Simulation summary

Cs3Au3P2 (R-3m)
functional: PBEsol, with HSE06's band energies
p-type weighted mobility μp(md*/m0)^(3/2): 25 cm²/(V s)
in-plane hole mobility (ab plane of a tetragonal, trigonal or hexagonal crystal): 8 cm²/(V s)

HgBeS2 (I-42d)
functional: PBEsol, with HSE06's band energies
p-type weighted mobility μp(md*/m0)^(3/2): 24 cm²/(V s)
in-plane hole mobility (ab plane of a tetragonal, trigonal or hexagonal crystal): 24 cm²/(V s)

chalcopyrite MgGeAs2
functional: PBEsol, with HSE06's band energies
p-type weighted mobility μp(md*/m0)^(3/2): 110 cm²/(V s)
in-plane hole mobility (ab plane of a tetragonal, trigonal or hexagonal crystal): 400 cm²/(V s)

CdAs2 (I4_122), carriers: holes
functional: PBEsol, with HSE06's band energies
p-type weighted mobility μp(md*/m0)^(3/2): 54 cm²/(V s)
hole momentum relaxation time: 32 fs
magnitude of the thermoelectric power α for hole doping of 10¹⁸ cm⁻³ within that model: 460 uV/K
hole DOS effective mass from the HSE06 band structure: 0.70 m0